Pb2ZrTiO6 (P4mm) by HSE06 hybrid DFT → computed direct band gap 3.97 eV, computed E_g^SOC 3.19 eV, ρ_calc 7.81 g/cm3, formation energy with respect to competing phases 29 meV per atom
CuGaGeTe4 (I-4, No. 82) by HSE06 hybrid DFT → computed direct band gap 1.37 eV, ρ_calc 5.73 g/cm3